Calculated properties

* adsorbate-free (1-102) surface of alpha-phase Al2O3, etch step *AlF2 + HF(g) → *AlF2-F + H (on 1 O), where F is shared with Al (HF splitting its H-F bond; once the site has reacted with 2 HF), 1.22 nm² supercell: r²SCAN+rVV10 (remark: the saddle covers only a later part of the step; charges from the smooth valence density) AIM atomic charge of the reacting Al at the TS geometry 2.51 e, AIM atomic charge of the reacting O at the TS geometry -1.54 e, AIM atomic charge of the reacting F at the TS geometry -0.86 e, AIM atomic charge of the reacting H at the TS geometry 0.69 e
* amorphous oxide with a metal composition of In:Ga:Zn = 2:1:3, Zn atom (bonded to 4 O; to 5 O without the defect; 2.94 Å from the defect) at an O vacancy holding one H (charge -1; as H on metal; the missing O was bonded to 2 In and 2 Zn; nearest metals In at 1.4 Å, In at 2.3 Å, Zn at 2.4 Å, Zn at 3.1 Å and Zn at 3.1 Å): LAK on r²SCAN geometries (remark: such values missed their lab check; a learned potential made the glass; it may ionize in a larger cell; metals trap two of the electrons, and in HSE06 such forms are almost never as stable as charge +1) C_Q(⁶⁷Zn) -17.1 MHz
* monoclinic zirconia in No. 14, N_O-N_O pair, charge +2, spin 1, on the O site with 3 Zr at a mean 2.09 Å and the O site with 3 Zr at a mean 2.09 Å, about C1 symmetry, nucleus: Zr with 6 O at 2.08 to 2.26 Å and 1 N at 2.29 Å, 3.04 Å from the atom with the most spin: hybrid DFT (HSE06) (remark: the ground state is unsure) e²qQ/h (⁹¹Zr) -31.6 MHz, asymmetry of the EFG tensor 0.16, spin density integrated over the atom's Voronoi cell 0.037 electrons, site-projected net spin of s character (PAW sphere) 0.009 electrons, p-projected spin magnetization within the atom's PAW sphere 0.003 electrons, d-projected spin magnetization within the atom's PAW sphere 0.022 electrons
* the gas-phase abstraction Ru(chd)(CO)3 + O → Ru(cyclo[CH2CHCHCHCHCH])(CO)3 + OH, chd: 1,3-cyclohexadiene: ωB97X-D3(BJ) C–H interatomic distance for the bond that reacts in the first reactant 1.10 angstrom, Mayer bond order (MBO) of the reactive C–H bond in the first reactant 0.94, Hirshfeld atomic charge on ruthenium in reactant 1 0.28 e, q_Hirshfeld(C) at the reaction site in the first reactant -0.08 e
* α-cristobalite SiO2(101) with 4.9 single silanols per nm², band of the symmetric Ru-C stretch of CH bonded to two C and Ru (mixed with the skeletal bend at Ru bonded to seven C and O; one mode per cell) at the reacting site before the step O-Ru(C5H5)(CO)2* + H2O → O-Ru(OH)(CO)2* + CpH (earlier: RuCpEt(CO)2 binds at O-H and loses Et as C2H6), 1.6 nm² cell: r²SCAN+rVV10 (remark: less sure, as it couples to atoms that were held) fraction of the band's vibrational character from the assigned motion 64 %
* Si–N bond cleavage in SiF3-NHCH3 (a cluster model of SiCN) by HF in aqueous solution, plus 3 explicit H2O, etchant conc. 1 M, proceeding associatively on a path other than the lowest found: ωB97M-V/SMD//B3LYP-D4 (remark: this method missed its lab check; rough, as a constrained structure stands in for a saddle; ωB97M-V's Si-N barriers are far below those from measured etch rates) maximum Gibbs energy rise from the reactants or any minimum to a later transition state at 25 °C 77.9 kJ/mol
* gas-phase dissociative electron attachment e⁻ + ScEt2(NH2) → ScEt2 + NH2⁻: ωB97M-V//ωB97X-D3(BJ) (remark: not checked against measurements) 0 K thermochemical limit for the reaction 3.79 eV
* β-Si3N4(0001) with 6.0 NH2 and 6.0 NH per nm², reaction N-H* + SnCl4 → N-SnCl3* + HCl (first ligand exchange), 1.50 nm² cell: transition-state theory on rev-vdW-DF2//r²SCAN+rVV10 (remark: r2SCAN+rVV10 missed its lab check on barriers) log10 of the rate constant (s⁻¹) for reaction from the adsorbed state at 400 °C 3.1